DFT results

crystal, symmetry, theory, remark, E_form [eV atom⁻¹]
Ag3 Rb1 Se2, C2/m, HSE06, -, -0.5
Al1 Ga4 In1, C2/m, r2SCAN, doubtful: it includes the strain energy of another functional's geometry, 0.1